Within r²SCAN molecular dynamics, one impact of a neutral 5 eV H atom on monolayer of MoS2 (incident along the normal, on a line that passes 1.44 Å from S at the top and 1.89 Å from S at the top, slab at 0 K, depths below the host's highest atom, negative above it) (remark: one trajectory, not a mean) is found to have a shortest projectile–atom distance in the 12.7 fs snapshot of 1.54 Å, a shortest projectile–atom distance in the 16.8 fs snapshot of 1.79 Å, a shortest projectile–atom distance in the 21.1 fs snapshot of 1.40 Å, a shortest projectile–atom distance in the 27.1 fs snapshot of 2.15 Å and a shortest projectile–atom distance in the 31.2 fs snapshot of 3.19 Å. Within r²SCAN molecular dynamics, one impact of a neutral 5 eV Ar atom on graphite(0001) surface (θi = 45° from the normal, impact parameters b1 = 1.90 Å and b2 = 0.92 Å (both top-layer C), Ts = 0 K, depth = 0 at the topmost host atom, negative above) (remark: one trajectory, not a mean) is found to have a shortest projectile–atom distance in the 80.6 fs snapshot of 2.87 Å, a shortest projectile–atom distance in the 98.8 fs snapshot of 3.13 Å, a shortest projectile–atom distance in the 117 fs snapshot of 3.32 Å, a shortest projectile–atom distance in the 135.2 fs snapshot of 3.49 Å and a shortest projectile–atom distance in the 153.3 fs snapshot of 3.70 Å. One impact of a neutral 50 eV Ar atom on clean m-HfO2(-111) (normal incidence, impact parameters 0.83 Å to O (1.0 Å deep) and 1.46 Å to Hf (1.5 Å deep), slab at 0 K, depth measured from the topmost host atom, positive inward) was studied in r²SCAN molecular dynamics (remark: one trajectory, not a mean), where its shortest projectile–atom distance in the 26.5 fs snapshot equals 1.64 Å, its shortest projectile–atom distance in the 31.8 fs snapshot equals 1.85 Å, its shortest projectile–atom distance in the 93.7 fs snapshot equals 2.21 Å, its shortest projectile–atom distance in the 214.4 fs snapshot equals 2.27 Å, its shortest projectile–atom distance in the 279.7 fs snapshot equals 2.55 Å and its shortest projectile–atom distance in the 339.9 fs snapshot equals 3.99 Å. Within r²SCAN molecular dynamics, one impact of a neutral 25 eV Ar atom on Si(100)-(2×1):F with one F per dimer Si atom (incident along the normal, on a line that passes 1.31 Å from Si 2.5 Å below the top and 0.63 Å from Si 3.9 Å below the top, slab at 0 K, depths below the host's highest atom, negative above it) (remark: one trajectory, not a mean) is found to have a shortest projectile–atom distance in the 37.4 fs snapshot of 2.67 Å, a shortest projectile–atom distance in the 43.9 fs snapshot of 2.26 Å, a shortest projectile–atom distance in the 54.1 fs snapshot of 1.79 Å, a shortest projectile–atom distance in the 69.5 fs snapshot of 1.81 Å, a shortest projectile–atom distance in the 215.6 fs snapshot of 2.40 Å and a shortest projectile–atom distance in the 377.6 fs snapshot of 2.88 Å. Within r²SCAN molecular dynamics, one impact of a neutral 6.8 eV Xe atom on bare Pt(111) (incident at 45° from the normal, on a line that passes 1.37 Å from Pt at the top and 0.74 Å from Pt at the top, slab at 0 K, depths below the host's highest atom, negative above it) (remark: one trajectory, not a mean) is found to have a shortest projectile–atom distance in the 1.3 fs snapshot of 4.45 Å, a shortest projectile–atom distance in the 24 fs snapshot of 4.00 Å, a shortest projectile–atom distance in the 44.4 fs snapshot of 3.67 Å, a shortest projectile–atom distance in the 64.9 fs snapshot of 3.21 Å, a shortest projectile–atom distance in the 85.6 fs snapshot of 2.64 Å and a shortest projectile–atom distance in the 107.9 fs snapshot of 2.20 Å. Within r²SCAN molecular dynamics, one impact of a neutral 15 eV He atom on clean (100) surface of tungsten (target at 0 K, bombarded at normal incidence, line of incidence 0.46 Å from W in the surface plane and 1.80 Å from W 1.5 Å beneath it, depth zero at the highest host atom, negative on the vacuum side) (remark: one trajectory, not a mean) is found to have a shortest projectile–atom distance in the 0.5 fs snapshot of 3.50 Å, a shortest projectile–atom distance in the 2.9 fs snapshot of 2.86 Å, a shortest projectile–atom distance in the 5.3 fs snapshot of 2.22 Å, a shortest projectile–atom distance in the 7.8 fs snapshot of 1.59 Å, a shortest projectile–atom distance in the 10.5 fs snapshot of 1.13 Å and a shortest projectile–atom distance in the 11.9 fs snapshot of 1.24 Å. Within r²SCAN molecular dynamics, one impact of a neutral 15 eV Ar atom on rearranged form of amorphous Si3N4 with NH2 and NH (incident along the normal, aimed at a point 0.1 Å from the highest Si atom, on a line that passes 0.60 Å from H 0.7 Å above the top and 0.66 Å from N at the top, slab at 0 K, depths below the host's highest atom, negative above it) (remark: one trajectory, not a mean; a learned potential made the glass) is found to have a shortest projectile–atom distance in the 1.3 fs snapshot of 3.00 Å, a shortest projectile–atom distance in the 8.8 fs snapshot of 2.38 Å, a shortest projectile–atom distance in the 16.3 fs snapshot of 1.84 Å, a shortest projectile–atom distance in the 24.8 fs snapshot of 1.87 Å, a shortest projectile–atom distance in the 29 fs snapshot of 1.92 Å and a shortest projectile–atom distance in the 36.1 fs snapshot of 2.12 Å.